Computed values

At the r2SCAN meta-GGA level, SrRhAgP (P4/nmm) shows a Rh–P nearest-neighbor distance of 2.36 Å, a shortest Ag–Ag bond length of 2.76 Å and a Sr–P nearest-neighbor distance of 3.14 Å.
At the r2SCAN+rVV10 level, C4H10CaN2O10 (C2/c) shows a stiffness coefficient c11 of 51.7 GPa, a stiffness coefficient c12 of 29.0 GPa, a stiffness coefficient c13 of 23.0 GPa, a stiffness coefficient c22 of 49.2 GPa, a stiffness coefficient c23 of 23.3 GPa and a stiffness coefficient c33 of 38.4 GPa.
At the r2SCAN+rVV10 level, K3TlNp2S6 (C2/m) shows a magnitude of the Np spin magnetic moment with spin-orbit coupling of 2.70 μ_B.
According to r2SCAN+rVV10, Ba2CeSnS6 (P2_1/c) has a Sn–S nearest-neighbor distance of 2.54 Å, a Ce–S nearest-neighbor distance of 2.67 Å and a Ba–S nearest-neighbor distance of 3.17 Å.
According to r2SCAN meta-GGA, Ba7Sr2 (P-62m) has a density of states at the Fermi level of 1.01 per eV per atom.
According to r2SCAN meta-GGA, Y2HfO5 (C2/c) has a formation energy of -3.81 eV atom⁻¹.
According to r2SCAN shifted to the HSE06 gap, LiSr2CuP2 (P-6m2) has a RI at 589 nm (polarization ⊥ c) of 3.69 and a RI at 589 nm (along c) of 3.33.
According to r2SCAN meta-GGA, HfNiCuAl (P63mc) has a per-atom electron population of the occupied Al(3p) states of 2.6 and a centre of gravity of the occupied Al 3p states with respect to the Fermi energy of -3.21 eV.
At the HSE06 hybrid DFT level, KScBr4 (C2/c) shows a calculated minimum direct band gap of 4.14 eV and a calculated band gap with SOC of 4.10 eV.
At the r2SCAN+rVV10 level, C10H14ClN5O4 (P2_1/m) shows a hole eff. mass (9° from bc-plane normal) of 9.0 m_e and a mh* (9° from c) of 18 m_e.
At the r2SCAN meta-GGA level, cubic Laves phase EuAl2 shows an Al NQCC (absolute value) of 3.69 MHz and a maximum aluminum nuclear quadrupole resonance (NQR) frequency of 1.11 MHz.
At the r2SCAN meta-GGA level, Pt2CuSi4 (R-3m) shows an unscreened Drude plasma frequency ħω_p of 5.98 eV, a minimum unscreened ħω_p over polarizations of 4.47 eV, a lowest plasmon excitation energy of 19.25 eV, a LSPR quality factor −ε′/ε″ (λ = 633 nm) of 0.19, an opaque-surface solar absorptance α_sol of 38 % and a luminous transmittance T_lum for a 10 nm thin film of 29 %.
According to r2SCAN meta-GGA, Dy6IO12 (R-3) has an I–O nearest-neighbor distance of 2.02 Å and a Dy–O nearest-neighbor distance of 2.20 Å.
At the r2SCAN+rVV10 shifted to the HSE06 gap level, K2Zn2Te2S (C2/m) shows a calculated excess of the optical onset over the energy gap of 0.25 eV, a direct absorption edge (α = 10 μm⁻¹) of 3.49 eV, a direct absorption coefficient at 589 nm of 0.00 per μm and a limiting efficiency of a 0.5-micrometre-thick solar cell based on the direct absorption spectrum of 7.8 %.
At the r2SCAN meta-GGA level, Ba4Pt3Cu (Pmm2) shows a V/N of 30.2 A^3/atom.
At the r2SCAN meta-GGA level, TiFeRhIn (F-43m) shows a net magnetic moment μ of 0.00 Bohr magnetons per atom.
According to r2SCAN meta-GGA, Pd4Ag3Bi2 (P-3m1) has a mean atoms-in-molecules (AIM) basin volume for Pd of 17.8 Å³, a mean atoms-in-molecules (AIM) basin volume for Ag of 17.0 Å³ and a mean atoms-in-molecules (AIM) basin volume for Bi of 20.5 Å³.
At the r2SCAN meta-GGA level, NbNi4Au (F-43m) shows an ε2^inter(0.5 eV) of 97, an ε2^inter(0.75 eV) of 90, an ε2^inter(1 eV) of 56, an ε2^inter(1.25 eV) of 62, an ε2^inter(1.5 eV) of 43 and an ε2^inter(2 eV) of 21.
According to r2SCAN+rVV10, RbKMg2Bi2 (P4mm) has a calculated minimum direct band gap of 0.93 eV and a calculated band gap with SOC of 0.34 eV.
According to r2SCAN+U shifted to the HSE06 gap, Mg8Mn3O11 (R-3m) has a direct absorption edge (α = 1 μm⁻¹) of 5.07 eV, a calculated excess of the optical onset over the energy gap of 0.96 eV, a direct absorption edge (α = 10 μm⁻¹) of 6.08 eV, a direct absorption coefficient at 589 nm of 0.00 per μm and a limiting efficiency of a 0.5-micrometre-thick solar cell based on the direct absorption spectrum of 0.0 %.
At the r2SCAN+U shifted to the HSE06 gap level, CsMoP2O7 (P2_1/c) shows a refractive index at 589 nm for light polarized at 31° to a of 1.73, a RI at 589 nm (45° from the c axis) of 1.75 and a n (E ∥ b, λ = 589 nm) of 1.75.
At the r2SCAN+rVV10 shifted to the HSE06 gap level, PrYCl3 (C2/m) shows a n (E ∥ b, λ = 589 nm) of 2.00, a refractive index at 589 nm for light polarized at 17° to a of 1.74 and a RI at 589 nm (45° from the c axis) of 2.86.
At the r2SCAN+rVV10 level, CaCl2F2 (C2/m) shows a shortest Cl–Cl bond length of 2.01 Å and a Ca–F nearest-neighbor distance of 2.29 Å.
At the r2SCAN meta-GGA level, FeCo3Pt (P2_1/m) shows a net magnetic moment μ of 1.78 Bohr magnetons per atom.
At the r2SCAN meta-GGA level, Ti4CN (P2/m) shows an ε2^inter(0.5 eV) of 24, an ε2^inter(0.75 eV) of 21, an ε2^inter(1 eV) of 26, an ε2^inter(1.25 eV) of 20, an ε2^inter(1.5 eV) of 20 and an ε2^inter(2 eV) of 17.
At the r2SCAN meta-GGA level, Ru2Rh9Pt (P4/mmm) shows an unscreened plasma frequency of 6.79 eV, a Fermi velocity vF (rms) of 4.68 ×10⁵ m/s, an interconnect figure of merit ρλ of 5.36 ×10⁻¹⁶ Ω m², a minimum plasma energy ħω_p of 5.36 eV, a maximum plasma frequency of 7.40 eV and a ρ × λ (best axis) of 4.56 ×10⁻¹⁶ Ω m².
According to r2SCAN meta-GGA, Zr2Nb (C2/m) has a bulk resistivity times mean free path along the axis where the product is largest of 13.0 ×10⁻¹⁶ Ω m².
According to r2SCAN meta-GGA, Ca2Rh4AuSb3 (P-4m2) has an ε2^inter(0.5 eV) of 67, an ε2^inter(0.75 eV) of 35, an ε2^inter(1 eV) of 32, an ε2^inter(1.25 eV) of 26, an ε2^inter(1.5 eV) of 23 and an ε2^inter(2 eV) of 13.
At the r2SCAN meta-GGA level, RuSi (Immm) shows a spectral position of the reflectivity minimum of 660 nm and a R at the reflectance dip of 37 %.
At the r2SCAN meta-GGA level, Co3Ru (I4/mmm) shows a spectral position of the reflectivity minimum of 440 nm and a R at the reflectance dip of 58 %.
According to r2SCAN meta-GGA, Ni4IrZn5 (P4/mmm) has a Ni–Zn nearest-neighbor distance of 2.47 Å and an Ir–Zn nearest-neighbor distance of 2.58 Å.
At the r2SCAN meta-GGA level, La4MgPt (F-43m) shows a stiffness coefficient c11 of 66.2 GPa, a stiffness coefficient c12 of 33.5 GPa and a stiffness coefficient c44 of 19.7 GPa.